Computed values

With r²SCAN+rVV10, we obtain for ZrBi [P4/nmm] a calculated energy band gap of 0.0 eV.

With r²SCAN+rVV10, we obtain for RbCu2OsCl8 [P-1] a N(E_F) with SOC of 0.16 per eV per atom and a binding energy per atom relative to free atoms (SOC included) of 3.29 eV atom⁻¹.

With r²SCAN+rVV10, we obtain for Sb2O5C [Cm, No. 8] a rigidity modulus of 19.9 GPa, a Young's modulus of elasticity of 49.7 GPa, a Poisson coefficient of 0.25, a ρ of 4.94 g/cc, a bulk modulus (K) of 26.4 GPa and an A_U of 2.9.

With r²SCAN, we obtain for Zn2Au4CuCa [R-3m, No. 166] a V_zz(Ca) of -0.19 ×10²¹ V/m², an EFG asymmetry (Ca) of 0.00, a magnitude of the Ca quadrupole coupling constant of 0.190 MHz, a highest Ca NQR frequency of 0.041 MHz, a V_zz(Zn) of 4.03 ×10²¹ V/m² and an EFG asymmetry (Zn) of 0.00.

Calculations on La2Ag4Zn3Al [P-4m2] with r²SCAN yield a mean La Bader volume of 23.8 Å³, a mean Ag Bader volume of 24.3 Å³, a mean Zn Bader volume of 17.4 Å³ and a mean Al Bader volume of 13.7 Å³.

With r²SCAN+rVV10, we obtain for zincalstibite (Zn2AlSbO12H12) an electron occupation of the 5p subshell per antimony atom of 1.1, a normalized first moment of the occupied Sb 5p projected density of states about the VBM of -6.04 eV, an electron occupation of the 2p subshell per oxygen atom of 5.1, a normalized first moment of the occupied O 2p projected density of states about the VBM of -3.55 eV, an electron occupation of the 1s subshell per hydrogen atom of 0.3 and a normalized first moment of the occupied H 1s projected density of states about the VBM of -6.44 eV.

With r²SCAN, we obtain for InPt6Mg5 [Immm, No. 71] a minimum Mg–Pt interatomic distance of 2.72 Å and a minimum Pt–In interatomic distance of 2.78 Å.

Calculations on AlGa2AuSr [Imm2, No. 44] with r²SCAN yield an ε_2 at 3 eV excluding the intraband (Drude) term of 14 and an ε_2 at 5 eV excluding the intraband (Drude) term of 5.2.

Calculations on CdYb2Ge2 [P4/mbm, No. 127] with r²SCAN yield a ΔH_f of -0.7 eV atom⁻¹.

Calculations on FrLiS [P4/nmm] with r²SCAN+rVV10 yield a calculated energy band gap of 2.9 eV.

Calculations on TiLi2Na2Se4 [I-42m, No. 121] with r²SCAN+rVV10 yield a mean Na Bader volume of 11.0 Å³, a mean Li Bader volume of 3.9 Å³, a mean Ti Bader volume of 10.9 Å³ and a mean Se Bader volume of 50.6 Å³.

With r²SCAN, we obtain for MoRb4F10 [Cm, No. 8] an average volume per atom of 19 Å^3/atom.

With r²SCAN, we obtain for ScIr3 [I4/mmm] a Drude plasma frequency of 4.65 eV, an rms band velocity at the Fermi level of 4.40 ×10⁵ m/s, an electrical resistivity times electron MFP of 11.1 ×10⁻¹⁶ Ω m², an ω_p,min of 3.09 eV, a maximum plasma energy ħω_p of 5.26 eV and a best-axis ρλ of 8.70 ×10⁻¹⁶ Ω m².

Calculations on CsWH2F8 [P-1] with HSE06 yield a calculated smallest direct gap of 2.18 eV.

Calculations on AgCuMg2 [P4/mmm, No. 123] with r²SCAN yield a V_zz(Mg) of 0.05 ×10²¹ V/m², an EFG asymmetry (Mg) of 0.00, a magnitude of the Mg quadrupole coupling constant of 0.222 MHz, a highest Mg NQR frequency of 0.067 MHz, a V_zz(Cu) of 0.60 ×10²¹ V/m² and an EFG asymmetry (Cu) of 0.00.

With r²SCAN+U, we obtain for NiNa4TeO6 [P-1, No. 2] a N_v at 300 K of 8.5e+20 cm^-3, a splitting between the top valence band and the next same-spin band of 0.00 eV and a ΔE to VB top of opposite spin of 0.49 eV.